Computed values

1. Ti4GeB4N (P63/mmc): r2SCAN magnetic moment 0.00 μB/atom